rev-vdW-DF2 predicts that SiI₃N(C(CH₃)(NCH₃))(CH₃) on Si-terminated CoSi₂(111) (remark: a lower, chelated state may have been missed) has a zero-point energy change on adsorption of 0.03 eV, a net Bader charge on the adsorbate of -0.19 e, a work function change on adsorption (one adsorbate per 1.49 nm²) of -0.96 eV and a highest harmonic wavenumber of the adsorbate of 3062 cm-1.